* InNbS<sub>4</sub> (space group R-3m, #166), at 10 GPa: DFT (LDA) volume 17.7 Å³ per atom